Formula; System; Functional; Remark; Binding energy of occupied level 22, counted from the highest, with levels of like energy grouped [eV]; Binding energy of occupied level 23, counted from the highest, with levels of like energy grouped [eV]; Binding energy of occupied level 24, counted from the highest, with levels of like energy grouped [eV]; Binding energy of occupied level 25, counted from the highest, with levels of like energy grouped [eV]; Binding energy of occupied level 26, counted from the highest, with levels of like energy grouped [eV]; Binding energy of occupied level 27, counted from the highest, with levels of like energy grouped [eV]
gaseous SiMe3(hfac); name: (hexafluoroacetylacetonato)trimethylsilane; G0W0@ωB97X-D3(BJ)//ωB97X-D3(BJ); not checked against measurements; 20.5; 21.2; 22.2; 22.5; 23.6; 23.8